Simulation summary

1. TaVO4 (#109): DFT-HSE06 largest spin moment on one atom 1.855 μB
2. sodium ferrate(V) (Na3FeO4) (#31), under biaxial strain of +1.6% in the (001) plane: LDA+U largest spin moment on one atom 2.471 μB
3. rhombohedral bismuth iron oxide, +1% uniaxial deformation along [0001]: LDA+U (remark: not the ground state) largest spin moment on one atom 4.119 μB; vs experiment: unstrained BiFeO3 (R3c): ordered moment = 3.8 μB (for Fe, approximate)
4. bismuth manganese trioxide (BiMnO3) (#160): DFT (LDA) largest spin moment on one atom 3.862 μB; vs experiment: BiMnO3 (monoclinic perovskite, C2): ordered moment = 3.2 μB (for Mn, 20 K, neutron powder diffraction)